First-principles data

According to PBE+D3(BJ), rhombohedral Bi3Se4 (R-3m) has an a of 4.324 angstrom, a cell length c of 36.73 angstrom, a volumetric mass density of 7.897 g/cm3, a mean NN distance of 2.913 angstrom and a mean spacing of neighbouring layers of 12.24 angstrom. Experimentally, Bi3Se4 (R-3m) has a = 4.23, c = 40.5 Å (rhombohedral, related to tetradymite, hexagonal axes, electron diffraction).